Nb<sub>2</sub>O<sub>8</sub>RuV (Immm), biaxially strained by +2% in the (001) plane, cell otherwise fixed; DFT (PBEsol) (remark: doubtful); theoretical VBM–CBM gap: 0.0 eV